bulk AlF3 (R-3c), etch reaction AlF3(s) + 2 HBr(g) → AlFBr2(g) + 2 HF(g); r2SCAN+rVV10; overall reaction energy, normalised to the number of atoms removed 3.87 eV
bulk NiCl2 (R-3m), etch reaction NiCl2(s) + HNMe2(g) → NiCl(NMe2)(g) + HCl(g); r2SCAN+rVV10; overall reaction energy, normalised to the number of atoms removed 3.28 eV
bulk GaF3 (R-3c), etch reaction GaF3(s) + 3 CH3OH(g) → Ga(OCH3)3(g) + 3 HF(g); ωB97M-V//r2SCAN+rVV10 (remark: only r2SCAN+rVV10 has a lab check's verdict); overall reaction energy, normalised to the number of atoms removed 3.55 eV
fluorinated α-Al2O3 (0001) surface with an F coverage of 10.2 nm⁻², reaction Al* + 3 F* + 2 H2(g) → Al vacancy + AlH2F(g) + 2 HF(g) at a top Al atom (originally bonded to 3 F and 3 O), for a reconstructed variant of the surface, lateral cell area 1.37 nm²; r2SCAN+rVV10 (remark: this method missed its lab check on which materials etch; the starting site has a lower form; the surface has many rebuilt forms, and lower ones may exist); overall reaction energy, normalised to the number of atoms removed 8.19 eV
(100) facet of HfF4, reaction Hf* + 4 F* + 2 Zn(C2H5)2(g) → Hf vacancy + HfF2(C2H5)2(g) + 2 ZnF(C2H5)(g) at a top Hf atom (originally bonded to 6 F), lateral cell area of 1.52 nm²; ωB97M-V//r2SCAN+rVV10 (remark: r2SCAN+rVV10 missed its lab check on which materials etch); overall reaction energy, normalised to the number of atoms removed 5.91 eV
bulk HfO2 (P21/c), etch reaction HfO2(s) + 4 CF3COOH(g) → Hf(CF3COO)4(g) + 2 H2O(g); r2SCAN+rVV10; overall reaction energy, normalised to the number of atoms removed 0.64 eV
fluorinated β-Ga2O3 (010) surface with an F coverage of 11.6 nm⁻², reaction Ga* + 3 F* + H2(g) → Ga vacancy + GaHF2(g) + HF(g) at a top Ga atom (originally bonded to 3 F and 2 O), lateral cell area of 1.37 nm²; rev-vdW-DF2//r2SCAN+rVV10 (remark: r2SCAN+rVV10 missed its lab check on which materials etch; the surface is metastable, as it has a lower form); overall reaction energy, normalised to the number of atoms removed 4.24 eV
β-ZrF4(-111) surface, reaction Zr* + 4 F* + 3 HCl(g) → Zr vacancy + ZrFCl3(g) + 3 HF(g) at a top Zr atom (originally bonded to 6 F), lateral cell area of 1.80 nm²; rev-vdW-DF2//r2SCAN+rVV10 (remark: r2SCAN+rVV10 missed its lab check on which materials etch); overall reaction energy, normalised to the number of atoms removed 2.70 eV
fluorinated wurtzite ZnO (10-10) surface with an F coverage of 11.9 nm⁻², reaction Zn* + 2 F* + 2 pyridine(g) → Zn vacancy + ZnF2(py)2(g) (py = pyridine) at a top Zn atom (originally bonded to 4 F and 1 O), lateral cell area of 1.34 nm²; r2SCAN+rVV10 (remark: not checked against measurements; the surface is metastable, as it has a lower form); overall reaction energy, normalised to the number of atoms removed 0.57 eV
ScF3(100) at its sixfold site, reaction Sc* + 3 F* + 3 Sn(acac)2(g) → Sc vacancy + Sc(acac)3(g) + 3 SnF(acac)(g) at a top Sc atom (originally bonded to 6 F), 1.62 nm² cell; rev-vdW-DF2//r2SCAN+rVV10 (remark: r2SCAN+rVV10 missed its lab check on which materials etch; includes a rearrangement of the surface; the vacancy's form may be peculiar to r2SCAN+rVV10); overall reaction energy, normalised to the number of atoms removed 2.58 eV
HfF4 (amorphous), reaction Hf* + 4 F* + 4 SiBr4(g) → Hf vacancy + HfBr4(g) + 4 SiFBr3(g) at a top Hf atom (originally bonded to 6 F), lateral cell area of 1.39 nm²; HSE06-D3(BJ)//r2SCAN+rVV10 (remark: r2SCAN+rVV10 missed its lab check on which materials etch; one site of one small amorphous model); overall reaction energy, normalised to the number of atoms removed 1.52 eV
LaCl3(10-10), reaction La* + 3 Cl* + 2 iPrOH(g) → La vacancy + LaCl(OiPr)2(g) + 2 HCl(g) at a top La atom (originally bonded to 8 Cl), 1.96 nm² cell; RPBE//r2SCAN+rVV10 (remark: r2SCAN+rVV10 missed its lab check on which materials etch); overall reaction energy, normalised to the number of atoms removed 3.25 eV
bulk crystalline SnF4 (I4/mmm), etch reaction SnF4(s) + HNMe2(g) → SnF3(NMe2)(g) + HF(g); HSE06-D3(BJ)//r2SCAN+rVV10 (remark: only r2SCAN+rVV10 has a lab check's verdict); overall reaction energy, normalised to the number of atoms removed 1.99 eV
fluorinated m-HfO2(-111) with 18.3 F/nm², reaction Hf* + 4 F* + 2 Hacnac(g) → Hf vacancy + HfF2(acnac)2(g) + 2 HF(g) (acnac = 4-iminopent-2-en-2-olate) at a top Hf atom (originally bonded to already come out onto the surface, 6.3 Å from its site, and has 6 F), for a reconstructed variant of the surface, lateral cell area 1.31 nm²; RPBE//r2SCAN+rVV10 (remark: r2SCAN+rVV10 missed its lab check on which materials etch; the surface has many rebuilt forms, and lower ones may exist; the surface is metastable, as it has a lower form); overall reaction energy, normalised to the number of atoms removed 1.52 eV
YF3(010), reaction Y* + 3 F* + CH3OH(g) → Y vacancy + YF2(OCH3)(g) + HF(g) at a top Y atom (originally bonded to 8 F), 1.66 nm² cell; r2SCAN+rVV10 (remark: this method missed its lab check on which materials etch); overall reaction energy, normalised to the number of atoms removed 7.13 eV
bulk crystalline In2O3 (Ia-3), etch reaction 1/2 In2O3(s) + 3 HCl(g) + N2H4(g) → InCl3(N2H4)(g) + 1.5 H2O(g); ωB97M-V//r2SCAN+rVV10 (remark: only r2SCAN+rVV10 has a lab check's verdict; the last uptake includes an O atom's return to its site); overall reaction energy, normalised to the number of atoms removed -1.49 eV